| Compound | Case | Functional | Remark | Ground-state partial charge on Ru from Bader analysis [e] | Bader atomic charge q(Ru) in the core-hole final state, hole charge counted [e] |
|---|---|---|---|---|---|
| clean Ru(0001) | surface Ru atom (bonded to 9 Ru, and to 2 C of the adsorbate; 0.1 Å above the adsorbate-free surface's top heavy atom; one of 2 alike) beside intact adsorbed thiophene, surface coverage 0.99 nm⁻² | r2SCAN on r2SCAN+rVV10 geometries | at best metastable, as a reacted form is lower | 0.09 | -0.21 |